Simulation summary

Task: estimate the r2SCAN+rVV10 result for octafluorocyclobutane adsorbed on bare Co(0001) (undissociated, 1.19 molecules/nm²).
Answer: adsorption-induced deformation energy of the surface 0.00 eV, deformation energy of the adsorbate 0.01 eV, adsorbate-surface interaction energy E_int at the adsorbed geometry -0.41 eV and nonlocal correlation contribution to the adsorption energy (dispersion) -0.34 eV

Task: estimate the DFT-r2SCAN result for calcium-doped ZrO2 in the polar Pca2_1 phase, Ca on 3.12% of cation sites with compensating V_O on 1.56% of O sites ((001) film, -2% biaxial strain, Zr31CaO63 SQS cell, homogeneous polarization switching via the tetragonal phase) (remark: not checked against measurements).
Answer: polarization switching barrier 34.9 meV per formula unit, energy of the polarization-reversed state with respect to the starting state, for a fixed dopant arrangement 17.6 meV per formula unit and half the switched polarization along c 53.3 μC/cm²

Task: estimate the r2SCAN+rVV10 result for the etch step (*N)2(*NH)GeF + HF(g) + H2O(g) → (*N)2GeF2···*NH2 + H2O(g) (HF adding across the Ge-N back bond (to *NH), with H2O as the proton's relay; Ge in place of the reacting Si atom) on β-Si3N4(0001) with 6.0 NH2 and 6.0 NH per nm² (1.50 nm² cell) (remark: not checked against measurements).
Answer: simultaneous adsorption energy of both reactant molecules (below zero when bound) -1.26 eV, energy of the separated products relative to the separated reactants -0.19 eV, reaction energy ΔE_r (free reactants to adsorbed products, desorption excluded) -0.88 eV and energy required to desorb the volatile reaction product 0.69 eV

Task: estimate the r2SCAN+SOC + Boltzmann transport with a constant mean free path result for WRh3 in P63/mmc, no. 194 (cell and coordinates from the r²SCAN meta-GGA) (remark: not checked against measurements).
Answer: relative resistivity change in a transverse magnetic field (orbital effect, averaged over three axes, B times mean free path of 100 T nm) 1.2 %, relative resistivity change in a transverse magnetic field (orbital effect, averaged over three axes, B times mean free path of 1000 T nm) 36 %, orbital magnetoresistance with field parallel to current (average of three axes, B times mean free path = 100 T nm) 0.30 % and orbital magnetoresistance with field parallel to current (average of three axes, B times mean free path = 1000 T nm) 7.1 %

Q: What does DFT-r2SCAN give for cleavage along the (001) plane of WSi2 in I4/mmm, no. 139 (C11b structure, cleaved between layers 1.32 Å apart, both surfaces Si-terminated)?
A: The traction at a rigid opening displacement of 0.15 Å is 21.3 GPa, the traction at a rigid opening displacement of 0.3 Å is 32.3 GPa, the traction at a rigid opening displacement of 0.45 Å is 37.0 GPa, the traction at a rigid opening displacement of 0.6 Å is 37.8 GPa, the traction at a rigid opening displacement of 0.8 Å is 35.8 GPa and the traction at a rigid opening displacement of 1.05 Å is 30.8 GPa.

Q: What does DFT (LDA) give for a (100) superlattice of rutile TiO2 and SiO2 (2 and 1 cation planes in turn, stress-free, space group Pnnm, the ideal rutile cell's axes) (remark: not checked against measurements)?
A: The a-axis lattice constant is 4.453 Å, the lattice parameter b is 4.436 Å, the cell length c is 2.830 Å and the V_f.u. is 27.95 Å3.

Task: estimate the HSE06 on r2SCAN geometries result for an O atom (bonded to 2 In and 2 Zn at 1.96 to 2.16 Å) in amorphous InGaZnO_x (In/Ga/Zn molar ratio 5/1/3) (pristine structure from quench run 2) (remark: such values missed their lab check; a learned potential made the glass).
Answer: ¹⁷O NMR quadrupolar coupling parameter C_Q 2.63 MHz

Task: estimate the DFT-r2SCAN result for an O atom (bonded to 1 In and 2 Ga; 2.50 Å from the defect) at interstitial H (charge -1; as H on metal; nearest metals Ga at 1.8 Å, In at 2.0 Å, Ga at 2.8 Å, Ga at 3.0 Å and Ga at 3.2 Å) in amorphous In-Ga-Zn oxide (In:Ga:Zn = 2:3:1) (remark: such values missed their lab check; a learned potential made the glass; usually not the lowest form at this charge).
Answer: ¹⁷O NMR quadrupolar coupling parameter C_Q 5.70 MHz and electric field gradient asymmetry parameter 0.30

Task: estimate the PBEsol on r2SCAN geometries result for 1/2[110](001) slip in CdSe in F-43m, no. 216 (interlayer distance across the slip plane: 1.53 Å) (remark: not checked against measurements).
Answer: unstable stacking fault energy γ_usf with relaxation only normal to the slip plane 1046 mJ/m²

Task: estimate the transition-state theory on optB88-vdW//r2SCAN+rVV10 result for the reaction HfCp(NMe2)3 → C11H22HfN3* + H* (by C-H scission; HfCp(NMe2)3 = (cyclopentadienyl)tris(dimethylamido)hafnium) at a full inhibitor layer of hexafluoroacetylacetone (enol) (bound by Hhfac → C5HO2F6* + ½ H2; 2.5 per nm²), less one molecule per cell, on Ru(0001) (clean surface) (10 Pa gas pressure, 1.57 nm² cell) (remark: not checked against measurements; a product has no bond to the surface, and might desorb; assumes that the H is carried off; with estimated vibrations).
Answer: log10 of the site-normalized net reaction rate in s⁻¹ at 150 °C, with competing channels neglected 3.6, log10 of the site-normalized net reaction rate in s⁻¹ at 250 °C, with competing channels neglected 4.1 and log10 of the site-normalized net reaction rate in s⁻¹ at 350 °C, with competing channels neglected 4.0

Q: What does r2SCAN+rVV10//rev-vdW-DF2 give for the bond scission of adsorbed CH2CHCHCH2O that gives CH2CHCHCH2* and O* on rhodium (111) (remark: the same calculation in rev-vdW-DF2 missed its lab check; the slab's lower magnetic state isn't used)?
A: The activation energy (E_a) relative to the adsorbed reactant state is 0.80 eV.

Q: What does r2SCAN+rVV10 give for one Rh atom on free-standing pristine monolayer h-BN, at 2% biaxial tension (where it lands)?
A: The Bader charge of Rh is 0.13 e, the μ_Rh (Hirshfeld) is 0.93 μB, the net spin magnetization is 1 μB, the shortest Rh-N distance is 2.11 Å and the shortest Rh-B distance is 2.25 Å.